- Ba<sub>2</sub>ZrRuO<sub>6</sub> (space group P4/mmm, No. 123): DFT (PBEsol) (remark: not the ground state) DOS near E<sub>F</sub> (about ±0.2 eV) 0.444 states/eV per atom, spin polarization near the Fermi level 7.21 %
- HfSi3O8 (space group C2): DFT (PBEsol) theoretical density 3.012 g/cc, average nearest-neighbor distance 1.647 angstrom, length of lattice vector a 7.493 angstrom, b lattice parameter 7.631 angstrom, c 7.536 angstrom, β angle of the conventional unit cell 90.05 deg